DFT results

formula  space group  theory  enthalpy of formation [eV/atom]
rhombohedral As3Sn4  R3m, No. 160  r²SCAN+rVV10  -0.01
orthorhombic INZn2  Pnma, No. 62  r²SCAN+rVV10  -0.35